{"formula": "SrCaP2", "sg": "P-62m", "case": "bands: hse06, direction: fastest, kelvin: 250, field: 100, length: 50", "xc": "ensemble Monte Carlo (on r²SCAN's valleys corrected by HSE06)", "MC-simulated electron mobility μn along the applied field at T = 250 K [cm²/Vs]": 350}